Calculations on BaScO<sub>6</sub>I (space group P312, no. 149) with r²SCAN (remark: doubtful) yield a reciprocal of the direction-averaged inverse hole effective mass of 1.669 m_0.
Calculations on SrCu<sub>3</sub>InSe<sub>4</sub> (space group Ama2, no. 40) with r²SCAN yield a reciprocal of the direction-averaged inverse hole effective mass of 0.573 m_0.
With rVV10, we obtain for C9H5N (space group P-1) a reciprocal of the direction-averaged inverse hole effective mass of 2.875 m_0.
Calculations on α-SnSe (sheared by +4.5% between the [100] and [001] axes) with SG4 yield a reciprocal of the direction-averaged inverse hole effective mass of 0.275 m_0. Measurements on unstrained SnSe (orthorhombic, Pnma) find a hole mass of 0.15 m_e (density-of-states).
Calculations on LuAgS<sub>2</sub> (space group I4<sub>1</sub>md, no. 109) with mBEEF yield a reciprocal of the direction-averaged inverse hole effective mass of 0.597 m_0.
Calculations on Ag<sub>2</sub>SiSeTe<sub>2</sub> (space group Cmc2<sub>1</sub>, no. 36) with GGA-PBEsol (remark: doubtful: the gap is so narrow that the bands may be inverted) yield a reciprocal of the direction-averaged inverse hole effective mass of 0.492 m_0.
Calculations on CsNbO<sub>3</sub> (space group R3m, no. 160) with r²SCAN (remark: doubtful) yield a reciprocal of the direction-averaged inverse hole effective mass of 2.382 m_0.
Calculations on SrMg<sub>2</sub>P<sub>2</sub> (space group I4/mmm, no. 139) with r²SCAN yield a reciprocal of the direction-averaged inverse hole effective mass of 0.501 m_0.
With HSE06, we obtain for Cs<sub>2</sub>ThCl<sub>6</sub> (space group Fm-3m, no. 225) (remark: doubtful) a reciprocal of the direction-averaged inverse hole effective mass of 2.801 m_0.
Calculations on Li<sub>7</sub>NbO<sub>6</sub> (space group R3, no. 146) (under biaxial strain of +2% in the (11-20) plane) with GGA-PBEsol yield a reciprocal of the direction-averaged inverse hole effective mass of 1.252 m_0, a strain energy per atom of 3.602 meV atom⁻¹ and a ⟨σ<sub>∥</sub>⟩ (tension positive) of 3.513 GPa.
Calculations on Ti<sub>3</sub>Pt<sub>3</sub>Ge<sub>2</sub>Si (space group Imm2, no. 44) (under biaxial strain of +1.6% in the (001) plane) with HLE17 yield a reciprocal of the direction-averaged inverse hole effective mass of 0.850 m_0.
With rSCAN, we obtain for Al<sub>3</sub>NO<sub>7</sub> (space group R3m, no. 160) (remark: doubtful) a reciprocal of the direction-averaged inverse hole effective mass of 3.327 m_0.
Calculations on C<sub>15</sub>H<sub>26</sub>O<sub>3</sub>S (space group P1, no. 1) with rVV10 yield a reciprocal of the direction-averaged inverse hole effective mass of 4.499 m_0.
With r²SCAN, we obtain for NaPbCoH<sub>6</sub> (space group F-43m, no. 216) (remark: doubtful) a reciprocal of the direction-averaged inverse hole effective mass of 1.762 m_0.
Calculations on C<sub>3</sub>H<sub>3</sub>FN<sub>2</sub>O<sub>3</sub> (space group P2<sub>1</sub>/m, no. 11) with r2SCAN+D3(BJ) (remark: doubtful) yield a reciprocal of the direction-averaged inverse hole effective mass of 5.713 m_0.
With GGA-PBEsol, we obtain for ordered Cs<sub>0.5</sub>K<sub>0.5</sub>AuCl<sub>4</sub> (space group C2, no. 5) (sheared by +3% between the [010] and [001] axes) (remark: doubtful) a reciprocal of the direction-averaged inverse hole effective mass of 4.561 m_0.
Calculations on Li<sub>4</sub>CdN<sub>2</sub> (space group C2/m, no. 12) (under biaxial strain of +1.2% in the (0001) plane) with r2SCAN+D4 yield a reciprocal of the direction-averaged inverse hole effective mass of 1.199 m_0, an optical transition energy (median) of 4.052 eV, a strain energy per atom of 1.447 meV atom⁻¹ and a ⟨σ<sub>∥</sub>⟩ (tension positive) of 1.775 GPa.
With GGA-PBEsol, we obtain for Tl<sub>2</sub>SrZn<sub>2</sub>S<sub>4</sub> (space group C2/m, no. 12) a reciprocal of the direction-averaged inverse hole effective mass of 0.477 m_0, a G<sub>Hill</sub> of 11.64 GPa, a VRH Young's modulus of 30.89 GPa, a VRH Poisson's ratio of 0.327 and an aggregate compressional wave velocity V<sub>P</sub> of 2.813 km/s.
With LDA, we obtain for MgGe<sub>2</sub>I<sub>6</sub> (space group C2/m, no. 12) a reciprocal of the direction-averaged inverse hole effective mass of 0.900 m_0.
With LDA, we obtain for LiH<sub>3</sub>O<sub>2</sub> (space group C2/m, no. 12) (under biaxial strain of +0.75% in the (001) plane) (remark: doubtful) a reciprocal of the direction-averaged inverse hole effective mass of 2.734 m_0.
Calculations on S (space group C2/c, no. 15) (4 GPa) with rev-vdW-DF2 (remark: doubtful) yield a reciprocal of the direction-averaged inverse hole effective mass of 1.158 m_0.
Calculations on Ca3MoO6 (space group C2/m) with r²SCAN (remark: doubtful) yield a reciprocal of the direction-averaged inverse hole effective mass of 4.706 m_0.
Calculations on MgGeO<sub>3</sub> (space group P4mm, no. 99) with r²SCAN (remark: doubtful) yield a reciprocal of the direction-averaged inverse hole effective mass of 1.216 m_0.
Calculations on MgAg2SnS4 (space group I222) with MGGAC yield a reciprocal of the direction-averaged inverse hole effective mass of 0.617 m_0.